Na₂CdMnCl₆ (space group No. 146) by DFT (PBEsol) → ΔH_f -1.4 eV/atom
Nb2Cr2CN2 (space group Imm2) by DFT (PBEsol) (remark: doubtful) → calculated E_gap 0.0 eV
Mg₂RuH₆ (space group No. 225), under 3 GPa by HSE06 hybrid DFT → volume per atom 8 A^3/atom
Nb₈Au (space group No. 139) by PET-OMAD-S (machine-learned potential) → ΔH_f 0.0 eV/atom